Simulation summary

a 4-layer stack of WSe2 in AbA BcB AbA BcB stacking, sites lettered from the bottom, anions in capitals, doped by two symmetric gates, carriers at 300 K, atoms held fixed, steps are vacuum above minus below, each extrapolated to the plane midway between the outermost atoms
functional: rev-vdW-DF2
remark: the same calculation in r2SCAN+rVV10 missed its lab check
ΔV at n$_h$ = 3×10¹³ cm⁻²: -35.5 mV
ΔV at n$_h$ = 1×10¹³ cm⁻²: -58.3 mV
ΔV at n$_h$ = 0.3×10¹³ cm⁻²: -56.5 mV
potential step at zero carrier density: -53.5 mV
potential step at an n-type carrier density of 0.3×10¹³ cm⁻²: -54.1 mV
potential step at an n-type carrier density of 1×10¹³ cm⁻²: -51.4 mV